Simulation summary

thermal atomic layer deposition of WSi2 from WF6 followed by SiH3CH3 on the Si-terminated (112) surface of tetragonal WSi2, doses: 10 Pa for 2 s then 100 Pa for 10 s, with 5 s purges / a mean-field microkinetic model on optB88-vdW//rev-vdW-DF2 (worse than guessing on published processes) (remark: this model missed its lab check; some by-products' volatility is assumed; saturation is unsure, as dense layers rebuild the surface; self-limited growth, off the film's composition) / net Si GPC at 300 °C: 1.6 atoms/nm² / net W GPC at 300 °C: 5.2 atoms/nm²